DFT results

intermetallic Hf5NbRu6 (Immm, orthorhombic), (001) facet, 20.3 Å film
functional: r2SCAN+SOC
remark: doubtful: it includes the strain energy of another functional's geometry
surface energy: 2.27 J/m2

intermetallic Ti4TaRu (C2/m, monoclinic), (010) facet, 4.5 Å film
functional: HSE06
remark: doubtful: it includes the strain energy of another functional's geometry
surface energy: 2.25 J/m2